Computed values

[r²SCAN] K2LiRhH6 in Fm-3m: electron effective mass m* = 0.62 m0
[r2SCAN+SOC] Ni2AuIn2 in P3m1: electronic DOS in a window of about ±0.4 eV centered on the Fermi energy = 0.540 states/eV per atom